Hf(NH3)I3* → Hf(NH3)I2* + I* on Hf/N-terminated HfN(100) by harmonic transition-state theory on rev-vdW-DF2 (remark: this method missed its lab check on barriers) → log₁₀ of the forward rate constant kf (s⁻¹) at 200 °C 10.2, log₁₀ of the forward rate constant kf (s⁻¹) at 300 °C 10.6, log₁₀ of the forward rate constant kf (s⁻¹) at 400 °C 10.9, log10 of the reverse rate coefficient in s⁻¹ per surface site at 300 °C, for unit coverages of the reacting species 11.1
reaction Ti(HCl)(NH2)CpCl* → Ti(NH2)CpCl* + HCl* on N/Ti-terminated TiN(100) by harmonic transition-state theory on rev-vdW-DF2 (remark: this method missed its lab check on barriers; close to its periodic image, so may depend on the cell's size; a reactant or product has no intact minimum) → log₁₀ of the forward rate constant kf (s⁻¹) at 200 °C 11.2, log₁₀ of the forward rate constant kf (s⁻¹) at 300 °C 11.6, log₁₀ of the forward rate constant kf (s⁻¹) at 400 °C 11.8
reaction Mo(PhEt)2* → Mo(PhEt)* + PhEt* on Mo(110) precovered with 9.1 CO per nm², 1.75 nm² cell, PhEt: ethylbenzene by harmonic transition-state theory on r2SCAN+rVV10//rev-vdW-DF2 (remark: the same calculation in rev-vdW-DF2 missed its lab check on clean surfaces' barriers; includes a transfer of charge that depends on the cell, and is probably overstated; the path may rise further; only an estimate, as no saddle converged; may be too fast, as any rise to the separated fragments isn't counted) → log₁₀ of the forward rate constant kf (s⁻¹) at 200 °C 2.1, log₁₀ of the forward rate constant kf (s⁻¹) at 300 °C 3.6, log₁₀ of the forward rate constant kf (s⁻¹) at 400 °C 4.7
reaction Cu(Cp)* + O* → Cu(cyclo[CCHCHCHCH])* + OH* on Cu(111) by harmonic transition-state theory on RPBE//rev-vdW-DF2 → 200 °C forward rate constant per site at unit coverages, log10(k/s⁻¹) -1.6, 300 °C forward rate constant per site at unit coverages, log10(k/s⁻¹) 0.9, 400 °C forward rate constant per site at unit coverages, log10(k/s⁻¹) 2.6
the reaction Ir(C2H4)2(Cp)* → Ir(C2H4)(Cp)* + C2H4* on Ir(211) precovered with 1.6 (Cp) per nm², 1.82 nm² cell by harmonic transition-state theory on r2SCAN+rVV10//rev-vdW-DF2 (remark: the same calculation in rev-vdW-DF2 missed its lab check on clean surfaces' barriers; an adsorbate's ring lies on the surface, and has nearly left its metal; may be too fast, as any rise to the separated fragments isn't counted) → log₁₀ of the forward rate constant kf (s⁻¹) at 200 °C 9.4, log₁₀ of the forward rate constant kf (s⁻¹) at 300 °C 10.1, log₁₀ of the forward rate constant kf (s⁻¹) at 400 °C 10.6
reaction Cu(vtms)* → Cu* + vtms* on Al/Cu-terminated η2-CuAl(001) (axes b < c < a), vtms: vinyltrimethylsilane, SiC5H12 by harmonic transition-state theory on RPBE//rev-vdW-DF2 (remark: DFT didn't follow the whole path) → log₁₀ of the forward rate constant kf (s⁻¹) at 200 °C 6.8, log₁₀ of the forward rate constant kf (s⁻¹) at 300 °C 7.7, log₁₀ of the forward rate constant kf (s⁻¹) at 400 °C 8.4, log10 of the reverse rate coefficient in s⁻¹ per surface site at 300 °C, for unit coverages of the reacting species 7.0
the reaction Al(CH3)3Br* + ZrBr3* → Al(CH3)2Br* + Zr(CH3)Br3* on Al-terminated D023-ZrAl3(110) by harmonic transition-state theory on r2SCAN+rVV10//rev-vdW-DF2 (remark: the same calculation in rev-vdW-DF2 missed its lab check on barriers; the saddle is only one stage's, and another may be higher; DFT didn't follow the whole path) → 200 °C forward rate constant per site at unit coverages, log10(k/s⁻¹) 9.8, 300 °C forward rate constant per site at unit coverages, log10(k/s⁻¹) 10.1, 400 °C forward rate constant per site at unit coverages, log10(k/s⁻¹) 10.2, log10 of the reverse rate coefficient in s⁻¹ per surface site at 300 °C, for unit coverages of the reacting species 1.1
decomposition of surface-bound CH3C(O)CHC(CH2)O to surface-bound CH3C(O)CHCCH2 and O on Si-terminated PtSi(011) (b < a < c) bearing an Si precoverage of 15.8 per nm², 1.58 nm² cell by harmonic transition-state theory on RPBE//rev-vdW-DF2 (remark: the surface itself rearranges; the layer rearranges into a higher form than its reference, and a lower one may exist; the search may have missed a lower arrangement of the layer; the barrier may be too low, as DFT didn't follow the whole path) → log₁₀ of the forward rate constant kf (s⁻¹) at 200 °C 7.9, log₁₀ of the forward rate constant kf (s⁻¹) at 300 °C 8.9, log₁₀ of the forward rate constant kf (s⁻¹) at 400 °C 9.7, log10 of the reverse rate coefficient in s⁻¹ per surface site at 300 °C, for unit coverages of the reacting species 5.0
the reaction SiHCl3* → SiHCl2* + Cl* on Si-terminated Mo3Si(110) precovered with 3.7 PF3 per nm², 1.35 nm² cell by harmonic transition-state theory on rev-vdW-DF2 (remark: this method missed its lab check on clean surfaces' barriers; a lower path, on which other bonds change too, may exist) → log₁₀ of the forward rate constant kf (s⁻¹) at 200 °C 5.1, log₁₀ of the forward rate constant kf (s⁻¹) at 300 °C 6.2, log₁₀ of the forward rate constant kf (s⁻¹) at 400 °C 7.1, log10 of the reverse rate coefficient in s⁻¹ per surface site at 300 °C, for unit coverages of the reacting species 2.9
surface reaction (CH3)2NNH2(ads) → N(CH3)2(ads) + NH2(ads) on NH-covered Ru(0001) (9.8 NH per nm²), 1.02 nm² cell by harmonic transition-state theory on RPBE//rev-vdW-DF2 (remark: the layer rearranges into a higher form than its reference, and a lower one may exist; may be too fast, as any rise to the separated fragments isn't counted) → log₁₀ of the forward rate constant kf (s⁻¹) at 200 °C -7.2, log₁₀ of the forward rate constant kf (s⁻¹) at 300 °C -4.1, log₁₀ of the forward rate constant kf (s⁻¹) at 400 °C -1.9
Mo((CH3)3CN)(N(CH3)2)2* → Mo(N(CH3)2)2* + (CH3)3CN* at the Si-terminated Mo5Si3(110) surface by harmonic transition-state theory on optB88-vdW//rev-vdW-DF2 (remark: the same calculation in rev-vdW-DF2 missed its lab check on barriers; no saddle was found on the path) → log₁₀ of the forward rate constant kf (s⁻¹) at 200 °C 9.1, log₁₀ of the forward rate constant kf (s⁻¹) at 300 °C 10.0, log₁₀ of the forward rate constant kf (s⁻¹) at 400 °C 10.5, log10 of the reverse rate coefficient in s⁻¹ per surface site at 300 °C, for unit coverages of the reacting species 1.2
O-transfer step from adsorbed CCHCHO to the Pt(111) surface, CCHCHO* → CHCHC* + O* by harmonic transition-state theory on optB88-vdW//rev-vdW-DF2 (remark: the same calculation in rev-vdW-DF2 missed its lab check on barriers) → log₁₀ of the forward rate constant kf (s⁻¹) at 200 °C -8.6, log₁₀ of the forward rate constant kf (s⁻¹) at 300 °C -4.8, log₁₀ of the forward rate constant kf (s⁻¹) at 400 °C -2.2, log10 of the reverse rate coefficient in s⁻¹ per surface site at 300 °C, for unit coverages of the reacting species 3.4
H-transfer step from adsorbed SiHF3 to the Rh(100) surface, SiHF3* → SiF3* + H* by harmonic transition-state theory on RPBE//rev-vdW-DF2 (remark: it probably has a faster way to split; no saddle was found on the path; the reactant is unbound in this method, so this means little) → log₁₀ of the forward rate constant kf (s⁻¹) at 200 °C 13.0, log₁₀ of the forward rate constant kf (s⁻¹) at 300 °C 13.1, log₁₀ of the forward rate constant kf (s⁻¹) at 400 °C 13.1
Si(CH3)2(ads) → SiCH3(ads) + CH3(ads) on Al/Cu-terminated θ CuAl2(101) by harmonic transition-state theory on rev-vdW-DF2 (remark: this method missed its lab check on barriers) → log₁₀ of the forward rate constant kf (s⁻¹) at 200 °C 1.5, log₁₀ of the forward rate constant kf (s⁻¹) at 300 °C 3.3, log₁₀ of the forward rate constant kf (s⁻¹) at 400 °C 4.6, log10 of the reverse rate coefficient in s⁻¹ per surface site at 300 °C, for unit coverages of the reacting species 4.0
NiCl2(ads) → NiCl(ads) + Cl(ads) on Ni-terminated δ-Ni2Si(100) (axes b < a < c), O-precovered at 9.6 nm⁻², 1.05 nm² cell by harmonic transition-state theory on optB88-vdW//rev-vdW-DF2 (remark: the same calculation in rev-vdW-DF2 missed its lab check on clean surfaces' barriers; the surface itself rearranges; an adsorbed state may be short-lived; it may split as it lands; the layer has a lower arrangement that the search missed; the barrier may be too high, as the path starts above the reactants' lowest state; the layer rearranges into a higher form than its reference, and a lower one may exist; may include a further rebuilding of the surface; the saddle is mainly another motion than the bond's breaking) → log₁₀ of the forward rate constant kf (s⁻¹) at 200 °C 5.4, log₁₀ of the forward rate constant kf (s⁻¹) at 300 °C 6.6, log₁₀ of the forward rate constant kf (s⁻¹) at 400 °C 7.4
elementary step CH3N(CH)CH2* + * → CH3NCH2* + CH* on Al-terminated Ni2Al3(10-11) by harmonic transition-state theory on RPBE//rev-vdW-DF2 → log₁₀ of the forward rate constant kf (s⁻¹) at 200 °C 4.6, log₁₀ of the forward rate constant kf (s⁻¹) at 300 °C 6.2, log₁₀ of the forward rate constant kf (s⁻¹) at 400 °C 7.4, log10 of the reverse rate coefficient in s⁻¹ per surface site at 300 °C, for unit coverages of the reacting species -8.5